Simulation summary

RuAl (Pm-3m), free-standing (110) nanofilm (thickness 0.63 nm), 3-atomic-layer slab, ordered F adsorption on the top side at a coverage of 7.9 × 10¹⁴ atoms/cm² by PBEsol on rescaled r²SCAN geometries (remark: not checked against measurements) -> fluorine adsorption energy ΔE$_{ads}$ per adatom (referenced to ½ F$_2$, negative if favorable, without zero-point correction) -3.57 eV
reaction Rh(acac)3* → Rh(CH3C(O)CHC(CH2)O)(acac)2* + H* on Rh(111) precovered with 5.1 O per nm², 1.57 nm² cell, acac: acetylacetonate by rev-vdW-DF2 -> transition-state C–H bond length for the bond being broken 1.42 Å, ν$_{imag}$ of the transition state (magnitude, slab frozen) 711 cm^-1, net adsorbate charge at the transition state from Bader analysis -0.34 e, ZPE(TS) − ZPE(reactant state) -0.14 eV
BN (F-43m), S on N's site, charge +1, no free-carrier scattering by PBEsol (partly with r²SCAN force constants) + T-matrix and Boltzmann transport (remark: the same calculation in r2SCAN missed its lab check on dopants that give free carriers; the defect's scattering is probably a little low) -> critical defect concentration for a 10% drop in κ$_L$ at 300 K 1.1e+19 per cm³, critical defect concentration for a 50% drop in κ$_L$ at 300 K 2.1e+20 per cm³
the aqueous cleavage of the Si-C bond of Si(OH)3-CH2SiH3 (a cluster model of SiC or SiCO) by acid hydrolysis with H3O⁺, 3 further explicit waters, etchant at 1 mol/L, an alternative to the lowest path found, direct path with no adduct by DLPNO-CCSD(T)/CBS//B3LYP-D4 plus ωB97M-V/SMD solvation (remark: this method missed its lab check; probably too high, as the hydronium must stay beside the bond) -> activation free energy at 25 °C (largest rise from the reactants or any earlier minimum) 170.7 kJ/mol
octafluorocyclobutane adsorbed on hydroxylated wurtzite ZnO(10-10), with 3.0 terminal OH, 3.0 bridging OH and 3.0 H2O per nm², not dissociated, surface concentration 0.75E14 cm-2 by RPBE-D3//r²SCAN+rVV10 (remark: not checked against measurements) -> adsorption energy (negative if bound) -0.29 eV
zinc-blende GaAs (F-43m), K on Ga's site, charge -2, K relaxed off the site, no free-carrier scattering, 1e20 defects/cm³ by PBEsol (partly with r²SCAN force constants) + T-matrix and Boltzmann transport (remark: the same calculation in r2SCAN missed its lab check on dopants that give free carriers; the defect's scattering is probably a little low; from a small supercell, whose images affect the defect strongly; rough, as an atom is too loosely held to be harmonic) -> κ$_{ph}$ at 300 K for a 20 nm phonon-boundary scattering length 4.06 W/(m·K), κ$_{ph}$ at 300 K for a 100 nm phonon-boundary scattering length 6.44 W/(m·K), κ$_{ph}$ at 300 K for a 1000 nm phonon-boundary scattering length 8.80 W/(m·K)
rearranged form of bare β-Ga2O3(010), after replacing 7.3 O per nm² by 2 Cl each, reaction O(surface) + Cl2(g) → 2 Cl(surface) + 1/2 O2(g), 1.37 nm² cell by HSE06//r²SCAN+rVV10 (remark: not checked against measurements; a rebuilt layer, which a real surface needn't reach) -> avg. reaction energy, zero to current coverage -0.66 eV
Si (001) (2x1, otherwise H-covered, dimer partner of first atom: 1 Sn), reaction Cl* + H* → HCl(g) (recombinative desorption) at neighbouring atoms of two dimers in one row (Si-Cl and Si-H), lateral cell area of 2.36 nm² by RPBE//r²SCAN+rVV10 (remark: not checked against measurements) -> net reaction energy to the desorbed, separated products 2.73 eV
CHCOH(ads) → CHCO(ads) + H(ads) on the Cu(111) surface by rev-vdW-DF2 (remark: this method missed its lab check; a much lower path may exist) -> activation barrier relative to the adsorbed reactant 1.32 eV, E$_a$,app (from the gas-phase reactant) -0.64 eV
gas-phase dissociative ionization e⁻ + TaCl4(NHtBu) → TaCl4⁺ + NHtBu + 2 e⁻ by B2GP-PLYP-D3(BJ)//ωB97X-D3(BJ) (remark: not checked against measurements) -> thermochemical threshold E$_{th}$(0 K) 10.69 eV
gas-phase reaction Al(dmap)Cl2 → Al(dmap)Cl + Cl, dmap: 1-dimethylamino-2-propoxide by optB88-vdW//PBE0-D3(BJ) (remark: not checked against measurements) -> reaction enthalpy Δ$_r$H at T = 298 K 502.4 kJ/mol
surface reaction MoOCl$_3$(ads) + AlH$_3$(ads) → AlH$_3$Cl(ads) + MoOCl$_2$(ads) on Mo(110) by RPBE//rev-vdW-DF2 (remark: this method puts whole depositions too far uphill; a bond is so stretched that an adsorbate may be little more than its pieces) -> reaction energy for separately adsorbed reactants and products -0.33 eV